First-principles data

compound & symmetry & functional & long-lived local moment from DMFT on the frontier bands [μ_B] \\
\hline
Mo$_{2}$O$_{3}$ & R$\bar{3}$c & r2SCAN+DMFT on the frontier bands at 600 K, paramagnetic & 2.8 \\